Relaxed structures from a DFT study of C on Si's site near the interface of SiO2 on 4H-SiC(1-100)

They can include metastable forms and reference structures, such as a clean host or a free molecule. Learned potentials proposed many of the starting structures, and made any amorphous part.

A periodic cell (C81H4O69Si111, charge -2), relaxed in r2SCAN:
265
Lattice="12.3112 0 0 0 10.0772 0 -0.1149 0.7693 25.09" pbc="T T T"
C 7.712 7.103 0.063
Si 7.508 5.207 0.189
H 3.046 9.937 0.198
Si 1.618 5.29 0.282
C 1.501 7.177 0.279
Si 10.746 5.137 0.368
C 10.717 7.031 0.355
Si 5.978 7.886 0.367
C 4.569 6.743 0.746
C 4.573 5.38 0.887
C 6.122 9.704 1.032
Si 3.088 2.806 1.102
C 9.104 4.565 1.143
C 5.947 4.657 1.148
Si 0.012 2.659 1.164
Si 9.172 2.719 1.239
Si 6.073 2.775 1.183
C 0.047 4.544 1.162
C 3.194 4.697 1.246
Si 12.271 7.748 1.183
Si 9.145 7.762 1.152
C 3.063 9.564 1.231
C 12.236 9.634 1.209
C 9.178 9.663 1.169
Si 3.034 7.672 1.253
Si 1.516 0.184 2.049
Si 4.606 0.19 2.008
Si 7.616 0.178 2.048
C 1.559 2.091 2.034
C 4.563 2.089 2.031
Si 10.713 0.192 2.094
C 7.622 2.104 2.082
C 10.747 2.096 2.08
Si 9.158 5.226 2.923
Si 12.294 5.203 2.944
C 9.181 7.121 2.931
Si 3.055 5.249 3.021
Si 6.11 5.294 2.971
C 3.012 7.129 3.05
C 12.272 7.104 2.959
C 6.138 7.104 3.06
Si 1.518 2.703 3.819
Si 4.572 2.713 3.816
Si 7.652 2.715 3.842
Si 10.739 2.713 3.838
C 7.656 4.593 3.847
C 10.727 4.601 3.818
Si 4.624 7.744 3.824
Si 7.627 7.736 3.825
Si 10.722 7.734 3.824
C 1.49 9.639 3.844
C 4.595 9.645 3.817
C 7.656 9.636 3.836
C 1.501 4.589 3.872
C 4.584 4.591 3.876
Si 1.486 7.748 3.873
C 10.726 9.626 3.858
Si 3.05 0.184 4.701
Si 6.12 0.189 4.706
Si 9.188 0.187 4.724
Si 12.269 0.19 4.725
C 3.04 2.079 4.723
C 6.114 2.084 4.715
C 9.203 2.084 4.735
C 12.277 2.086 4.724
Si 1.495 5.229 5.637
Si 4.584 5.24 5.619
Si 7.663 5.244 5.605
Si 10.731 5.232 5.598
C 4.573 7.133 5.644
C 7.689 7.133 5.642
C 10.735 7.123 5.619
C 1.486 7.123 5.66
Si 3.036 2.71 6.481
Si 6.122 2.714 6.468
Si 9.206 2.712 6.499
Si 12.269 2.711 6.49
C 3.041 4.599 6.529
C 6.122 4.6 6.499
C 9.207 4.6 6.508
C 12.257 4.599 6.52
Si 3.045 7.745 6.513
Si 6.132 7.746 6.488
Si 12.261 7.746 6.52
Si 9.206 7.75 6.512
C 3.038 9.635 6.498
C 6.128 9.637 6.495
C 9.207 9.64 6.514
C 12.269 9.636 6.513
C 4.584 2.083 7.345
C 1.488 2.084 7.377
C 7.661 2.086 7.373
C 10.745 2.094 7.415
Si 1.499 10.267 7.38
Si 4.585 10.263 7.359
Si 7.665 10.268 7.375
Si 10.741 10.273 7.4
Si 3.045 5.228 8.301
Si 6.121 5.231 8.252
Si 9.208 5.235 8.277
Si 12.253 5.23 8.295
C 3.047 7.122 8.309
C 6.142 7.123 8.274
C 9.214 7.128 8.3
C 12.261 7.124 8.316
Si 1.48 2.703 9.137
Si 4.589 2.709 9.089
Si 7.66 2.713 9.132
C 7.655 4.6 9.122
C 4.591 9.621 9.138
Si 10.746 2.718 9.196
C 1.48 4.592 9.173
C 4.604 4.598 9.191
C 10.722 4.609 9.236
Si 1.503 7.747 9.173
Si 4.616 7.736 9.156
Si 7.673 7.752 9.165
Si 10.726 7.754 9.205
C 1.494 9.635 9.171
C 7.676 9.639 9.16
C 10.75 9.644 9.192
C 3.047 2.052 9.929
C 6.105 2.074 9.977
C 9.191 2.084 10.04
Si 3.055 10.231 10.016
Si 6.124 10.267 10.004
C -0.021 2.103 10.126
Si -0.029 10.276 10.092
Si 9.21 10.279 10.055
Si 1.478 5.24 10.932
Si 7.646 5.239 10.862
C 4.66 7.118 10.949
Si 4.644 5.224 10.995
Si 10.714 5.263 11.034
C 1.51 7.131 10.958
C 7.678 7.137 10.956
C 10.711 7.156 11.019
Si 3.032 2.707 11.62
Si 6.064 2.679 11.724
Si 9.205 2.689 11.806
C 3.029 4.592 11.762
C 9.119 4.566 11.797
Si 3.105 7.7 11.789
Si -0.034 7.769 11.832
Si 6.169 7.803 11.842
C 3.069 9.573 11.809
C 6.134 9.677 11.778
Si -0.022 2.762 11.935
C 6.205 4.552 11.88
C -0.049 4.655 11.946
Si 9.174 7.82 11.884
C -0.022 9.632 11.896
C 9.217 9.697 11.851
C 4.51 2.094 12.605
C 7.6 2.115 12.646
C 1.606 2.063 12.654
C 10.73 2.092 12.73
Si 1.564 10.239 12.693
Si 4.587 10.279 12.664
Si 7.645 10.326 12.684
Si 10.759 10.297 12.795
O 8.697 4.937 13.174
O 3.28 6.924 13.242
O 12.236 7.111 13.339
Si 7.153 4.441 13.539
Si 2.983 5.335 13.465
O 6.377 7.488 13.473
O 8.976 7.559 13.517
Si 0.076 5.509 13.627
H 10.662 2.478 13.757
O 7.305 2.828 13.904
O 2.114 2.534 13.959
Si 3.758 2.776 14.137
H 4.623 9.826 14.07
O 1.557 5.253 14.215
O 7.608 9.712 14.201
O 1.719 9.786 14.241
O 3.998 4.404 14.342
Si 7.655 8.08 14.338
O 10.831 9.829 14.367
O 11.364 5.078 14.797
O 6.662 5.105 14.892
O 4.189 2.073 15.5
O 2.824 7.787 15.667
Si 1.781 9.032 15.664
O 7.66 7.78 15.924
Si 11.207 9.386 15.882
O 0.269 8.523 15.952
O 10.994 3.062 16.419
Si 11.298 4.653 16.356
Si 6.087 5.166 16.397
O 5.068 6.424 16.41
O 10.009 8.564 16.546
O 11.482 0.585 16.817
Si 3.99 7.549 16.778
O 2.292 10.095 16.789
Si 4.161 2.835 16.932
O 5.434 3.804 16.971
O 2.889 3.815 17.087
O 0.402 4.905 17.133
O 10.067 5.412 17.057
O 4.646 9.039 17.053
Si 8.553 8.324 17.203
O 7.369 5.28 17.326
Si 11.634 2.015 17.48
Si 3.62 10.139 17.74
O 0.863 2.412 17.77
O 7.905 9.683 17.842
O 4.179 1.571 17.948
Si 1.481 3.914 17.867
Si 8.776 5.523 18.029
O 3.194 7.121 18.123
O 8.691 7.141 18.337
O 10.899 2.131 18.902
O 8.891 4.363 19.164
O 3.282 9.552 19.208
O 1.777 4.367 19.374
Si 8.125 10.207 19.4
Si 3.437 7.949 19.504
O 9.694 9.774 19.557
O 7.912 1.774 19.696
O 4.985 7.639 19.851
Si 8.509 3.241 20.317
O 11.881 8.216 20.335
O 7.135 9.258 20.279
Si 11.196 2.171 20.506
O 2.256 7.544 20.492
Si 10.773 9.363 20.703
O 0.047 3.18 20.89
Si 1.167 4.342 20.893
Si 6.161 8.079 20.886
O 11.553 0.677 21.024
O 9.819 2.742 21.127
O 0.441 5.794 21.096
Si 0.768 7.377 21.106
O 6.928 6.717 21.294
O 7.703 4.171 21.403
O 9.779 8.873 21.86
O 2.264 3.93 21.969
O 5.362 8.722 22.093
Si 7.753 5.625 22.182
O 9.249 6.335 22.292
O 0.839 7.996 22.576
Si 9.443 7.803 22.998
O 4.285 5.234 23.216
O 5.043 0.865 23.429
Si 2.939 4.506 23.377
O 3.134 9.089 23.39
Si 4.76 9.311 23.45
O 7.325 5.436 23.732
Si 1.567 8.843 23.732
O 0.837 10.325 23.732
O 7.682 0.979 23.833
O 8.062 8.202 23.772
O 10.524 0.853 23.894
O 1.64 5.455 23.888
O 10.699 8.052 24.005
H 10.667 5.455 24.058
Si 6.192 1.329 24.472
Si 12.014 1.036 24.581
Si 9.1 1.227 24.601
O 2.916 3.289 24.581
O -0.087 2.655 24.78
O 9.133 2.846 24.829
O 6.066 2.915 24.763

A periodic cell (C81H4O69Si111, charge -2), relaxed in r2SCAN:
265
Lattice="12.3112 0 0 0 10.0772 0 -0.1149 0.7693 25.09" pbc="T T T"
Si 7.332 5.257 0.018
C 4.725 7.03 0.106
C 7.756 7.104 0.178
H 3.039 9.953 0.175
C 1.474 7.157 0.27
Si 10.666 5.124 0.351
Si 1.484 5.263 0.368
C 10.731 7.023 0.376
C 5.924 4.627 1.016
Si 6.167 7.786 1.046
Si 6.002 2.748 1.107
C 12.229 4.517 1.148
C 9.059 4.569 1.098
Si 3.1 7.61 1.119
Si 12.265 2.639 1.157
Si 9.127 2.745 1.201
Si 2.998 2.848 1.151
Si 12.27 7.735 1.189
Si 9.198 7.753 1.178
C 3.048 9.537 1.193
C 12.205 9.613 1.201
C 6.137 9.663 1.167
C 9.166 9.657 1.183
C 2.858 4.625 1.308
Si 1.49 0.149 2.024
Si 4.556 0.198 2.015
C 1.494 2.034 2.024
C 4.507 2.09 2.018
C 7.573 2.114 2.042
Si 7.63 0.213 2.078
Si 10.694 0.188 2.09
C 10.694 2.078 2.063
Si 6.017 5.215 2.824
Si 9.116 5.201 2.862
Si 12.244 5.172 2.932
C 6.113 7.12 2.855
C 9.17 7.106 2.937
Si 2.984 5.215 2.952
C 3.028 7.107 2.95
C 12.255 7.081 2.951
Si 1.473 2.693 3.799
Si 4.533 2.711 3.789
Si 7.601 2.718 3.801
Si 10.7 2.702 3.815
C 4.533 4.593 3.833
C 7.581 4.601 3.78
C 10.673 4.587 3.808
Si 1.489 7.724 3.818
Si 4.568 7.741 3.778
Si 7.628 7.732 3.792
Si 10.713 7.718 3.82
C 1.47 9.613 3.826
C 4.563 9.632 3.811
C 7.635 9.627 3.841
C 1.444 4.577 3.891
C 10.702 9.611 3.853
Si 3.014 0.175 4.689
Si 6.09 0.186 4.696
Si 9.168 0.181 4.719
Si 12.248 0.174 4.707
C 3.005 2.07 4.705
C 6.077 2.077 4.694
C 9.155 2.078 4.709
C 12.238 2.069 4.711
Si 1.454 5.21 5.625
Si 4.545 5.219 5.579
Si 7.613 5.222 5.556
Si 10.695 5.215 5.578
C 1.476 7.107 5.621
C 4.567 7.118 5.585
C 7.635 7.117 5.587
C 10.711 7.108 5.609
Si 6.089 2.702 6.448
Si 3.004 2.7 6.461
Si 9.169 2.703 6.475
Si 12.236 2.701 6.473
C 3.011 4.589 6.511
C 6.084 4.589 6.47
C 9.16 4.591 6.477
C 12.216 4.589 6.518
Si 3.025 7.733 6.477
Si 6.102 7.74 6.464
Si 9.174 7.738 6.478
Si 12.247 7.733 6.494
C 3.013 9.623 6.484
C 6.1 9.628 6.483
C 9.179 9.627 6.503
C 12.246 9.622 6.499
C 4.554 2.073 7.33
Si 4.557 10.255 7.345
C 1.458 2.074 7.363
C 7.629 2.076 7.357
C 10.71 2.082 7.399
Si 1.472 10.256 7.366
Si 7.639 10.26 7.364
Si 10.717 10.261 7.387
Si 6.093 5.22 8.225
C 6.118 7.114 8.248
Si 3.02 5.217 8.279
Si 9.175 5.223 8.251
Si 12.223 5.219 8.282
C 3.032 7.112 8.28
C 9.182 7.118 8.27
C 12.242 7.113 8.295
Si 1.455 2.694 9.123
Si 4.563 2.701 9.074
Si 7.633 2.704 9.115
C 7.626 4.592 9.102
Si 4.596 7.728 9.137
Si 7.648 7.745 9.148
C 4.57 9.613 9.124
Si 10.718 2.709 9.18
C 1.456 4.584 9.16
C 4.58 4.59 9.172
C 10.692 4.601 9.221
Si 1.484 7.738 9.152
Si 10.703 7.744 9.18
C 1.472 9.625 9.16
C 7.653 9.63 9.15
C 10.728 9.633 9.18
C 3.023 2.045 9.918
C 6.08 2.067 9.964
C 9.165 2.075 10.027
Si 3.033 10.224 10.001
Si 6.102 10.26 9.992
Si 9.19 10.27 10.047
C -0.046 2.094 10.115
Si 12.26 10.266 10.083
Si 7.626 5.232 10.841
Si 1.46 5.232 10.918
C 1.495 7.123 10.941
C 4.646 7.112 10.933
C 7.66 7.132 10.944
Si 4.626 5.218 10.973
Si 10.694 5.254 11.018
C 10.69 7.147 11
Si 3.012 2.697 11.611
Si 6.044 2.675 11.71
C 3.014 4.586 11.747
Si 9.185 2.684 11.792
C 9.1 4.56 11.778
Si 3.091 7.697 11.771
Si -0.053 7.758 11.816
Si 6.155 7.799 11.836
C 3.054 9.567 11.792
C 6.117 9.674 11.768
C 9.202 9.692 11.849
Si -0.039 2.751 11.927
C 6.186 4.548 11.861
C 12.244 4.646 11.937
Si 9.157 7.814 11.876
C -0.039 9.623 11.893
C 4.493 2.089 12.595
C 7.58 2.116 12.636
C 1.591 2.048 12.656
C 10.71 2.087 12.722
Si 1.553 10.219 12.688
Si 4.569 10.275 12.651
Si 7.628 10.327 12.676
Si 10.747 10.292 12.802
O 8.681 4.941 13.153
O 3.273 6.931 13.231
O 12.213 7.097 13.324
Si 2.984 5.338 13.444
Si 7.136 4.448 13.517
O 6.373 7.501 13.473
O 8.966 7.562 13.515
Si 0.076 5.499 13.619
H 10.641 2.483 13.745
O 7.286 2.837 13.892
O 2.103 2.521 13.96
Si 3.748 2.778 14.127
H 4.602 9.821 14.058
O 1.563 5.256 14.195
O 1.733 9.714 14.221
O 7.597 9.723 14.197
O 3.995 4.406 14.325
Si 7.651 8.092 14.343
O 10.842 9.851 14.387
O 11.424 5.061 14.836
O 6.642 5.139 14.858
O 4.192 2.094 15.496
O 2.835 7.739 15.735
Si 1.797 8.995 15.662
O 7.676 7.817 15.939
Si 11.226 9.423 15.91
O 0.271 8.522 15.969
Si 11.412 4.683 16.41
Si 6.157 5.159 16.395
O 11.09 3.099 16.521
O 5.115 6.401 16.503
O 9.998 8.665 16.601
O 2.324 10.096 16.742
O 11.567 0.618 16.837
Si 4.016 7.523 16.844
Si 4.242 2.849 16.928
O 5.556 3.764 16.95
O 3.039 3.908 17.141
O 10.202 5.491 17.088
O 4.66 9.023 17.093
O 0.521 4.933 17.194
O 7.497 5.251 17.243
Si 8.55 8.344 17.243
Si 11.807 2.034 17.51
O 1.057 2.424 17.683
Si 3.627 10.15 17.722
O 4.22 1.572 17.93
Si 1.618 3.937 17.901
Si 8.87 5.525 18.006
O 7.852 9.641 17.964
O 3.247 7.119 18.215
O 8.714 7.132 18.342
O 11.224 2.174 18.997
O 9.011 4.325 19.097
O 3.217 9.603 19.189
O 1.907 4.294 19.443
Si 8.129 10.187 19.508
Si 3.39 8.023 19.564
O 9.709 9.787 19.597
O 8.022 1.771 19.776
O 4.913 7.791 20.036
Si 8.687 3.238 20.298
O 11.792 8.171 20.334
O 2.177 7.619 20.52
O 7.114 9.296 20.459
Si 11.442 2.194 20.611
Si 10.772 9.385 20.756
Si 1.38 4.371 20.993
Si 6.167 8.057 21.034
O 11.636 0.652 21.076
O 10.037 2.831 21.104
O 0.37 3.089 21.139
O 0.488 5.74 21.067
Si 0.687 7.349 21.102
O 6.955 6.648 21.199
O 7.862 4.179 21.341
O 9.75 9.003 21.932
O 2.648 4.324 22.026
Si 7.868 5.633 22.11
O 9.277 6.477 22.244
O 5.473 8.365 22.436
O 0.632 7.916 22.588
Si 9.397 7.906 23.047
O 2.951 8.93 23.165
Si 2.972 4.712 23.633
O 7.472 5.327 23.633
Si 4.511 8.867 23.619
Si 1.42 8.768 23.703
O 0.766 10.282 23.709
O 4.969 10.449 23.741
O 7.997 8.249 23.841
O 7.623 0.903 23.869
O 10.473 0.859 23.894
O 1.575 5.515 23.913
O 4.341 5.605 23.863
H 10.624 5.507 24.019
O 10.654 8.124 24.046
Si 11.966 1.014 24.578
Si 6.142 1.12 24.564
Si 9.05 1.211 24.612
O 2.973 3.36 24.581
O 5.908 2.724 24.736
O 12.196 2.632 24.765
O 9.061 2.829 24.805
C 5.159 6.318 24.877

A periodic cell (C81H4O69Si111, charge -2), relaxed in r2SCAN:
265
Lattice="12.3112 0 0 0 10.0772 0 -0.1149 0.7693 25.09" pbc="T T T"
C 3.937 5.6 0.037
C 4.442 7.052 0.138
Si 7.584 5.108 0.235
C 7.742 7.016 0.206
C 1.431 7.232 0.231
H 3.039 10.06 0.174
Si 1.436 5.355 0.32
Si 10.734 5.134 0.361
C 10.721 7.028 0.381
Si 6.109 7.649 1.035
Si 3.104 2.89 1.106
C 9.172 4.52 1.134
C 3.079 4.845 1.056
Si 3.002 7.788 1.124
Si 6.129 2.706 1.157
Si 9.178 2.682 1.245
Si 12.297 2.673 1.157
C 6.202 4.495 1.175
C 12.281 4.548 1.182
Si 9.184 7.729 1.195
Si 12.245 7.786 1.185
C 6.142 9.576 1.168
C 9.184 9.622 1.182
C 3.032 9.653 1.194
C 12.221 9.664 1.193
Si 1.501 0.238 2.026
Si 4.594 0.202 2.017
C 1.556 2.14 1.998
C 4.567 2.098 2.001
Si 7.65 0.142 2.094
Si 10.71 0.188 2.097
C 7.65 2.019 2.089
C 10.75 2.075 2.077
Si 6.138 5.166 2.845
Si 9.178 5.183 2.918
Si 12.289 5.21 2.941
Si 3.083 5.274 2.884
C 6.144 7.08 2.858
C 12.284 7.113 2.94
C 3.05 7.161 2.914
C 9.204 7.089 2.95
Si 1.533 2.729 3.789
Si 4.573 2.724 3.779
Si 7.66 2.696 3.826
Si 10.743 2.705 3.832
C 1.537 4.613 3.801
C 4.595 4.607 3.802
C 7.667 4.578 3.843
C 10.74 4.589 3.824
Si 4.611 7.748 3.767
Si 7.654 7.71 3.804
Si 10.742 7.728 3.829
Si 1.516 7.76 3.81
C 4.595 9.639 3.805
C 1.5 9.653 3.81
C 7.666 9.598 3.858
C 10.735 9.617 3.855
Si 3.052 0.191 4.686
Si 6.123 0.186 4.7
Si 9.201 0.174 4.729
Si 12.282 0.193 4.709
C -0.019 2.089 4.703
C 3.047 2.086 4.696
C 6.111 2.078 4.697
C 9.207 2.069 4.73
Si 1.523 5.231 5.583
Si 4.606 5.227 5.564
Si 7.674 5.21 5.591
Si 10.748 5.222 5.591
C 1.52 7.127 5.601
C 4.607 7.124 5.569
C 7.676 7.105 5.597
C 10.753 7.113 5.61
Si -0.026 2.709 6.474
Si 3.046 2.709 6.459
Si 6.127 2.705 6.454
Si 9.214 2.704 6.491
C -0.024 4.598 6.489
C 3.062 4.6 6.489
C 6.128 4.588 6.475
C 9.223 4.592 6.503
Si -0.023 7.743 6.49
Si 3.069 7.745 6.467
Si 6.142 7.74 6.465
Si 9.212 7.738 6.484
C -0.025 9.632 6.494
C 3.051 9.633 6.476
C 6.135 9.629 6.484
C 9.218 9.626 6.508
C 4.588 2.078 7.331
Si 4.592 10.261 7.347
C 1.501 2.08 7.36
C 7.666 2.078 7.361
C 10.757 2.087 7.401
Si 1.514 10.264 7.366
Si 7.676 10.261 7.366
Si 10.756 10.266 7.388
Si 6.131 5.22 8.229
C 6.154 7.114 8.247
Si -0.036 5.222 8.27
Si 3.066 5.224 8.268
Si 9.222 5.226 8.266
C -0.027 7.117 8.287
C 3.072 7.119 8.267
C 9.222 7.119 8.274
Si 1.491 2.699 9.121
Si 4.598 2.706 9.076
Si 7.666 2.708 9.119
C 7.667 4.595 9.108
Si 1.524 7.743 9.145
Si 4.632 7.732 9.135
Si 7.684 7.747 9.147
C 4.603 9.616 9.125
C 7.688 9.632 9.149
Si 10.759 2.714 9.181
C 1.502 4.589 9.152
C 4.615 4.593 9.172
C 10.743 4.605 9.219
Si 10.742 7.748 9.179
C 1.508 9.629 9.156
C 10.765 9.637 9.178
C 3.055 2.047 9.919
C 6.112 2.069 9.966
C 9.201 2.08 10.027
Si 3.066 10.227 10.004
Si 6.136 10.262 9.992
Si 9.223 10.274 10.043
C -0.01 2.097 10.115
Si -0.015 10.27 10.08
Si 7.66 5.235 10.846
Si 1.496 5.236 10.912
C 1.53 7.126 10.934
C 4.674 7.112 10.932
C 7.692 7.133 10.943
Si 4.656 5.218 10.975
Si 10.729 5.257 11.017
C 10.724 7.15 10.999
Si 3.042 2.699 11.61
Si 6.072 2.677 11.711
Si 9.215 2.686 11.793
C 3.042 4.586 11.751
C 9.131 4.562 11.784
Si 3.121 7.696 11.773
Si -0.019 7.763 11.809
Si 6.183 7.801 11.829
C 3.083 9.568 11.799
C 6.147 9.675 11.768
C 9.231 9.693 11.843
Si -0.009 2.752 11.924
C -0.034 4.649 11.935
C 6.216 4.551 11.865
Si 9.187 7.816 11.875
C -0.011 9.626 11.889
C 4.521 2.09 12.598
C 7.609 2.116 12.636
C 1.617 2.049 12.652
C 10.74 2.087 12.721
Si 1.576 10.222 12.684
Si 4.601 10.275 12.653
Si 7.657 10.329 12.671
Si 10.77 10.291 12.791
O 8.71 4.94 13.164
O 3.288 6.926 13.236
O -0.058 7.105 13.319
Si 7.162 4.447 13.521
Si 2.997 5.334 13.45
O 6.392 7.496 13.467
O 8.986 7.564 13.516
Si 0.092 5.506 13.614
H 10.671 2.479 13.745
O 7.315 2.835 13.894
O 2.124 2.519 13.959
Si 3.767 2.774 14.124
H 4.637 9.824 14.061
O 1.572 5.248 14.205
O 1.724 9.723 14.225
O 7.621 9.723 14.194
O 4.007 4.402 14.336
Si 7.666 8.093 14.336
O 10.826 9.835 14.375
O 11.395 5.093 14.811
O 6.653 5.121 14.869
O 4.195 2.08 15.497
O 2.793 7.744 15.741
Si 1.76 9.002 15.663
O 7.658 7.815 15.935
Si 11.189 9.418 15.9
O 0.236 8.523 15.97
Si 11.339 4.687 16.373
Si 6.111 5.163 16.384
O 11.028 3.099 16.467
O 5.074 6.411 16.462
O 9.956 8.687 16.618
O 11.525 0.621 16.813
Si 3.984 7.529 16.835
O 2.28 10.099 16.754
Si 4.196 2.843 16.923
O 5.491 3.784 16.964
O 2.962 3.874 17.109
O 0.452 4.938 17.148
O 10.122 5.455 17.091
O 4.623 9.029 17.097
O 7.418 5.278 17.279
Si 8.504 8.353 17.251
Si 11.711 2.04 17.485
O 0.953 2.431 17.712
Si 3.586 10.15 17.728
O 4.17 1.575 17.941
Si 1.538 3.939 17.853
Si 8.8 5.532 18.026
O 7.765 9.632 17.975
O 3.237 7.108 18.214
O 8.682 7.143 18.352
O 11.059 2.159 18.948
O 8.895 4.351 19.149
O 3.182 9.594 19.196
O 1.808 4.344 19.388
Si 8.004 10.194 19.522
Si 3.327 8.011 19.567
O 9.584 9.805 19.628
O 7.881 1.782 19.793
O 4.817 7.763 20.122
Si 8.552 3.247 20.332
O 11.686 8.184 20.316
O 2.068 7.604 20.465
O 6.999 9.299 20.482
Si 11.293 2.176 20.558
Si 10.661 9.383 20.759
Si 1.203 4.38 20.894
O 0.216 3.099 21.036
O 0.347 5.76 21.029
O 11.53 0.652 21.056
O 9.908 2.801 21.104
Si 0.586 7.366 21.068
Si 6.088 8.046 21.091
O 6.909 6.654 21.25
O 7.763 4.174 21.426
O 9.664 8.962 21.943
O 2.443 4.269 21.956
Si 7.785 5.634 22.194
O 9.23 6.42 22.313
O 5.426 8.318 22.522
O 0.57 7.93 22.561
Si 9.351 7.871 23.076
O 2.881 8.971 23.062
Si 2.68 4.654 23.527
Si 1.365 8.819 23.646
Si 4.398 8.866 23.631
O 7.329 5.421 23.727
O 0.735 10.337 23.666
O 3.883 5.758 23.833
O 4.935 10.421 23.779
O 7.624 0.858 23.867
O 10.469 0.873 23.887
O 1.303 5.423 23.919
O 7.961 8.189 23.886
H 10.68 5.505 24.034
O 10.624 8.124 24.049
O 2.923 3.378 24.535
Si 6.146 1.065 24.588
Si 11.955 1.058 24.57
Si 9.042 1.185 24.617
O -0.108 2.675 24.759
O 5.96 2.673 24.778
O 9.061 2.805 24.829
